DFT results

PdNiIn2 [Fm-3m], neutral Pd-on-Ni antisite, 32-atom cell | DFT-r2SCAN | mean outward shift of the defect site's first shell of neighbours: 0.042 Å | largest shift of a host atom: 0.042 Å
Ti4WGe3 [C2/c], neutral Ge vacancy (next to 8 Ti and 2 W), 32-atom cell, from the pure elements | PET-OMAD-S (machine-learned potential) | formation energy: 3.56 eV
tantalum disilicide (TaSi2) [P3_212, no. 153], C_i⁰ center, 27 atoms per supercell | optB88-vdW | density of states within about 0.4 eV of the Fermi level: 0.286 states/eV per atom
FeCo6Ga3 [P2_1/m, no. 11], (010) surface, 6.0 Å thick film | DFT-HSE06 | density of states within about 0.2 eV of the Fermi level: 0.174 states/eV per atom | spin polarisation near the Fermi level: 52.08 % | largest spin moment on one atom: 3.367 μB
LaLuCu2O2Se2 [P4mm, no. 99], Cu_Lu⁰ center, 32 atoms per supercell | DFT-PBEsol (remark: doubtful: the moment doesn't fit the electron count, so bands are partly filled on this k-mesh) | net spin moment of the cell: 0.945 μB | largest spin moment on one atom: 0.531 μB
SrPt3Si2 [P6_3/mmc, no. 194] | r2SCAN+SOC (remark: doubtful: it includes the strain energy of another functional's geometry) | formation energy: -0.85 eV per atom
Sr4ZnCdGe4O2S12 [P-4, no. 81] | DFT-PBEsol | shear modulus (Hill average): 21.29 GPa | Young's modulus (Hill average): 55.41 GPa | highest zone-centre vibration of the computed cell: 654.0 cm⁻¹ | energy of mixing from Sr2ZnGe2OS6 and Sr2CdGe2OS6 in the P-421m structure: 0.793 meV/atom | Poisson's ratio (Hill average): 0.302 | longitudinal speed of sound in a polycrystal: 4.489 km/s
GaAl7N8 [Fmm2, no. 42], v_Al⁰ center (site 3 of 4), 48 atoms per supercell, pure elements as reference | DFT-HSE06 (remark: doubtful: it includes the strain energy of another functional's geometry) | formation energy: 9.77 eV
KCNS, (010) film, about 13 Å thick | DFT-PBEsol | lattice constant a: 6.660 Å | lattice constant b: 7.494 Å | mean distance to the nearest neighbour: 1.713 Å | height between the outermost atoms: 11.97 Å
SnGeSeTe [Cm], Sb substituting for Se, 1 in 9 | DFT (LDA) (remark: doubtful: it includes the strain energy of another functional's geometry) | substitution energy: 0.99 eV
TiIr [Cmcm, no. 63], (010) surface, 12.2 Å thick film | LDA (VWN) (remark: doubtful: it includes the strain energy of another functional's geometry) | surface energy: 2.91 J/m²
2H-silver aluminum oxide, Se_O center, 1 of 16 replaced | DFT-HSE06 | computed widest gap near the Fermi level: 2.346 eV | computed gap between filled and empty levels: 2.346 eV [experiment: undoped AgAlO2 (orthorhombic β, Pna21): band gap = 2.95 eV]
YRuP [P-62m], neutral Ru vacancy, 27-atom cell, from the pure elements | DFT (LDA) (remark: doubtful: it includes the strain energy of another functional's geometry) | formation energy: 1.11 eV
TiMo8 [I4/mmm, no. 139] | r2SCAN+SOC | formation energy: -0.08 eV per atom
Sc4SeS2 [R-3m, no. 166], v_S⁰ center, 28 atoms per supercell, pure elements as reference | DFT-PBEsol | formation energy: 4.56 eV
LiSr2Fe2N3 [C2/c, no. 15], In_Fe center, 1 of 8 replaced | DFT-PBEsol | substitution energy: 2.60 eV
ScFeSi [I4/mmm], (100) surface, 7.7 Å film | DFT-HSE06 (remark: doubtful) | work function: 4.08 eV
Ga2AlTe3 [C2/m, no. 12] | HSE06+D3(BJ) | computed widest gap near the Fermi level: 1.892 eV | computed gap between filled and empty levels: 1.892 eV
tetragonal antiperovskite Cr3NAs | DFT-HSE06 (remark: doubtful) | formation energy: 0.05 eV per atom
Au2Ag12In5 [C2/m, no. 12], (100) surface, 13.1 Å thick film | DFT-HSE06 | density of states within about 0.2 eV of the Fermi level: 0.299 states/eV per atom
AuPd2InSn2, (10-10) slab, roughly 12 angstroms thick, using the ordered phase's crystallographic axes, outermost tin atoms replaced by copper | DFT-HSE06 | work function: 4.49 eV
MgYRh [Pnma, no. 62], (001) surface, 12.7 Å thick film | DFT-r2SCAN | mean distance to the nearest neighbour: 2.716 Å | distance between the film's outermost nuclei: 11.19 Å | shortest distance between two atoms: 2.641 Å
MgSnSi2O6 [C2/c, no. 15] | HISS | computed band gap: 4.64 eV
Bi8Te9S3 [Pm, no. 6] | rev-vdW-DF2 | volume: 33.2 Å³ per atom
ZrRhPdAl [I-4m2, no. 119], (100) surface, 6.2 Å thick film | DFT-PBEsol | density of states within about 0.2 eV of the Fermi level: 0.701 states/eV per atom
Si5Ge3N16 [P-1] | DFT-r2SCAN | volume: 7.7 Å³ per atom
La2Ni3GaGe4 [P-4m2, no. 115], Ga_La⁰ center, 30 atoms per supercell | DFT-HSE06 | density of states within about 0.4 eV of the Fermi level: 0.323 states/eV per atom
V7Co6, (10-11) slab, ca. 8 Å thick | DFT-HSE06 (remark: doubtful: a missing or small moment may come from starting with too little spin, or none) | work function: 4.29 eV
ScHfCo2 [P4/mmm, no. 123] | DFT-r2SCAN | lattice constant a: 3.153 Å | lattice constant c: 6.317 Å
AlSb [P42/mnm], (100) surface, 11.2 Å film | DFT-HSE06 | surface energy: 0.43 J/m²
beta-zinc diphosphide, Re_Zn center (site 1 of 2), 1 of 8 replaced | DFT-r2SCAN | lattice constant a: 8.726 Å | lattice constant b: 7.334 Å | lattice constant c: 7.501 Å | mean distance from the doped site to its 4 nearest neighbours: 2.276 Å | change in volume per atom: -0.493 %
MgScAu4Al2 [R-3m], neutral Al-on-Au antisite (next to 4 Al, 6 Au, 3 Mg and 1 Sc), 32-atom cell, from the pure elements | SevenNet-l3i5 (machine-learned potential) | formation energy: 0.53 eV